DFT results

[LDA] NaPd₃ (I4/mmm, no. 139): calculated band gap = 0.0 eV
[HSE06] Ga₂SeS, two-dimensional structure: calculated band gap = 2.7 eV
[HSE06] NaCuSe (P4/nmm, no. 129), +2% uniaxial strain parallel to [110]: calculated band gap = 1.2 eV
[GW (G0W0@PBE)] TiSiC₂ (P3m1, no. 156): calculated band gap = 1.8 eV
[revPBE+D3(BJ)] MgZnIn4O8 (F-43m), -1% biaxial strain in the (001) plane: calculated band gap = 1.5 eV
[mBJ] gamma-HMnO₂ (P2₁/c, no. 14), shear strain of +2.25% between the [100] and [010] directions (remark: doubtful: the k-points may have missed a band edge, or a crossing of bands): calculated band gap = 2.1 eV
[rev-vdW-DF2] ZnCu₂WO₄ (P4/mmm, no. 123): calculated band gap = 0.0 eV
[PBE] Hf₂Ni₂Sn (P4/mbm, no. 127), +0.75% uniaxial strain parallel to [100]: calculated band gap = 0.0 eV